Simulation summary

hexagonal TaSi2 (tantalum disilicide) (#180), platinum impurity atoms dissolved, element-rich limits at μ_i = μ_i(pure element) or where a vacancy formation energy reaches zero, other compounds neglected
functional: r2SCAN
remark: this method missed its lab check
equilibrium activation energy Q for diffusion via Si vacancies in the Ta-rich limit, measured from its lowest-energy site: 2.11 eV
Si-rich equilibrium activation enthalpy of diffusion via V_Si, with its most stable site as the zero of energy: 2.80 eV

orthorhombic NiSi (nickel monosilicide) (#62), platinum impurity atoms dissolved, element-rich limits at μ_i = μ_i(pure element) or where a vacancy formation energy reaches zero, other compounds neglected
functional: PBEsol on r²SCAN geometries
remark: the same calculation in r2SCAN missed its lab check; may not be converged with the cell's size; this route is in doubt
equilibrium activation energy Q for diffusion via Si vacancies in the Ni-rich limit, measured from its lowest-energy site: 2.43 eV
Si-rich equilibrium activation enthalpy of diffusion via V_Si, with its most stable site as the zero of energy: 5.97 eV

tetragonal MoSi2 (molybdenum disilicide) (#139), sodium impurity atoms dissolved, element-rich limits at μ_i = μ_i(pure element) or where a vacancy formation energy reaches zero, other compounds neglected
functional: PBEsol on r²SCAN geometries
remark: the same calculation in r2SCAN missed its lab check; may not be converged with the cell's size; this route is in doubt
equilibrium activation energy Q for diffusion via Si vacancies in the Mo-rich limit, measured from its lowest-energy site: 2.73 eV
Si-rich equilibrium activation enthalpy of diffusion via V_Si, with its most stable site as the zero of energy: 4.26 eV

cubic CoSi2 (cobalt disilicide) (#225), aluminum impurity atoms dissolved, element-rich limits at μ_i = μ_i(pure element) or where a vacancy formation energy reaches zero, other compounds neglected
functional: optB86b-vdW on r²SCAN geometries
remark: the same calculation in r2SCAN missed its lab check; this route is in doubt
equilibrium activation energy Q for diffusion via Si vacancies in the Co-rich limit, measured from its lowest-energy site: 3.16 eV
Si-rich equilibrium activation enthalpy of diffusion via V_Si, with its most stable site as the zero of energy: 3.83 eV